Simulation summary

transition-state theory on optB88-vdW//r2SCAN+rVV10 predicts that the reaction [C2H3O2]* + Ti(NMe2)4 → NMe2* + [C2H3O2]Ti(NMe2)3 (Ti(NMe2)4 = tetrakis(dimethylamido)titanium) at a full inhibitor layer of acetic acid (bound by AcOH + OH* → C2H3O2* + H2O; 3.4 per nm²), less one molecule per cell, on amorphous SiO2 with 4.1×10¹⁴ OH/cm² (A = 1.45 nm², P = 10 Pa) (remark: not checked against measurements; an unconfirmed saddle; one patch of a glass that a learned potential made; the separated products may be too high; the slab has a lower form; with estimated vibrations) has a log10 of the net rate per site in s⁻¹, ignoring competing reactions (150 °C) of -3.8, a log10 of the net rate per site in s⁻¹, ignoring competing reactions (250 °C) of -4.4 and a log10 of the net rate per site in s⁻¹, ignoring competing reactions (350 °C) of -4.7.
transition-state theory on optB88-vdW//r2SCAN+rVV10 predicts that the reaction Mo(NtBu)2(NMe2)2 → Mo(NtBu)(NMe2)2* + NtBu* (Mo(NtBu)2(NMe2)2 = bis(tert-butylimido)bis(dimethylamido)molybdenum) on bare Ru(0001) (1.57 nm² cell, gas at 10 Pa) (remark: r2SCAN+rVV10 missed its lab check on sticking probabilities; other bonds change too; with estimated vibrations) has a log10 of the net rate per site in s⁻¹, ignoring competing reactions (150 °C) of 4.2, a log10 of the net rate per site in s⁻¹, ignoring competing reactions (250 °C) of 4.1, a log10 of the net rate per site in s⁻¹, ignoring competing reactions (350 °C) of 4.1 and a log10 of the net rate per site in s⁻¹, ignoring competing reactions (450 °C) of 4.0.
transition-state theory on rev-vdW-DF2//r2SCAN+rVV10 gives the reaction N-H* + Hf(NMe2)4 → N-Hf(NMe2)3* + HNMe2 (Hf(NMe2)4 = tetrakis(dimethylamido)hafnium) at a full inhibitor layer of acetic acid (bound by AcOH + NH2* → C2H3O2* + NH3; 4.3 per nm²) on a-Si3N4 with an areal density of 4.3 per nm² for NH2 and 4.3 per nm² for NH (A = 1.16 nm², P = 10 Pa) (remark: not checked against measurements; its edge-sharing tetrahedra may be unusually reactive; one patch of a glass that a learned potential made; the slab has a lower form; with estimated vibrations) a log10 of the net rate per site in s⁻¹, ignoring competing reactions (150 °C) of -16.4, a log10 of the net rate per site in s⁻¹, ignoring competing reactions (250 °C) of -14.4 and a log10 of the net rate per site in s⁻¹, ignoring competing reactions (350 °C) of -13.1.
transition-state theory on optB88-vdW//r2SCAN+rVV10 gives the reaction Mo(NtBu)2(NMe2)2 → Mo(NtBu)(NMe2)2* + NtBu* (Mo(NtBu)2(NMe2)2 = bis(tert-butylimido)bis(dimethylamido)molybdenum) at a full inhibitor layer of ethanol (bound by EtOH → C2H5O* + ½ H2; 6.7 per nm²) on bare W(110) slab (A = 1.48 nm², P = 10 Pa) (remark: not checked against measurements; a structure isn't fully relaxed; from a constrained structure, not a true saddle; its electronic state is in doubt; the final products' energy is unknown; the inhibitors move aside, over an unknown barrier; with estimated vibrations) a log10 of the net rate per site in s⁻¹, ignoring competing reactions (150 °C) of -84.6, a log10 of the net rate per site in s⁻¹, ignoring competing reactions (250 °C) of -69.7 and a log10 of the net rate per site in s⁻¹, ignoring competing reactions (350 °C) of -59.5.